We ran BLYP on Hf3Ti2Ga3 (P63/mcm) (+1.6% biaxial strain in the (0001) plane) (remark: doubtful) and found that its electronic DOS in a window of about ±0.4 eV centered on the Fermi energy is 0.939 states/eV per atom.
When PdNi7Ge4Si4 (Pm) (+1.5% biaxial strain in the (001) plane) is calculated with PBEsol, the electronic DOS in a window of about ±0.4 eV centered on the Fermi energy is 0.338 states/eV per atom.